Calculated properties

When DyKTe₂ [R3̄m, No. 166] is calculated with r²SCAN+rVV10, the formation energy is -1.66 eV/atom.

We ran r²SCAN+rVV10 on CuSr₃AsTe₂ [P6₃/mmc, No. 194] and found that its formation energy is -1.52 eV/atom.

When Mo₇MnCa₂Sr₅NaO₃₂ [P2, No. 3] is calculated with r²SCAN+rVV10, the formation energy is -2.63 eV/atom.

When AgHf₁₆C₁₂S₈ [P3̄m1, No. 164] is calculated with DFT-r2SCAN, the formation energy is -1.23 eV/atom.

We ran r²SCAN+rVV10 on Be₁₅Pd₂Nb₂ [R3̄m, No. 166] and found that its formation energy is -0.24 eV/atom.

We ran r²SCANh on Lu₇GeNb₇WO₃₂ [P1, No. 1] and found that its formation energy is -3.23 eV/atom.

We ran DFT-r2SCAN on Cs₁₀Si₄Te₃ [P1, No. 1] and found that its formation energy is -0.69 eV/atom.

When MgCoAlO4 [Imma] is calculated with DFT-r2SCAN, the formation energy is -2.55 eV/atom.

We ran DFT-r2SCAN on SnBa₂As₄ [I4̄2d, No. 122] and found that its formation energy is -0.82 eV/atom.

We ran DFT-r2SCAN on Nb₄Cu₅Rb₇O₄Te₁₂ [P4₂/mcm, No. 132] and found that its formation energy is -1.06 eV/atom.

When Nb₃ZnCuRb₆Te₁₂ [P1̄, No. 2] is calculated with r²SCAN+rVV10, the formation energy is -0.79 eV/atom.

When GaTaO4 [C2/m] is calculated with DFT-HSE06, the formation energy is -2.54 eV/atom.

We ran r²SCAN+rVV10 on MoScAs₂₂Te₁₂Se₂₄ [Pm, No. 6] and found that its formation energy is -0.18 eV/atom.

When FeNi2Pt3 [Cmmm] is calculated with DFT-r2SCAN, the formation energy is -0.25 eV/atom.

We ran r²SCAN+rVV10 on Cu2ZnSiS4 [C2/m] and found that its formation energy is -0.60 eV/atom.

When NbHfC₂ [P4/nmm, No. 129] is calculated with DFT-r2SCAN, the formation energy is -0.86 eV/atom.

We ran DFT-r2SCAN on Ni₂ThY₂ [Immm, No. 71] and found that its formation energy is -0.33 eV/atom.

When W₁₁HfSc₇SbO₄₈ [P1, No. 1] is calculated with DFT-r2SCAN, the formation energy is -2.73 eV/atom.

When ZrAgCsS₃ [Cmcm, No. 63] is calculated with r²SCAN+rVV10, the formation energy is -1.38 eV/atom.

When Y3Zr3AuBi2 [P-62m] is calculated with DFT-r2SCAN, the formation energy is -0.60 eV/atom.

We ran r²SCAN+rVV10 on Si9C9F [P3m1] and found that its formation energy is -0.49 eV/atom.

When Ga4SiS8 [F-43m] is calculated with r²SCAN+rVV10, the formation energy is -0.62 eV/atom.

We ran DFT-r2SCAN on ZrLuN₂ [Pmma, No. 51] and found that its formation energy is -2.01 eV/atom.

We ran HSE06+D3 on HfP2S6 [R3] and found that its formation energy is -0.76 eV/atom.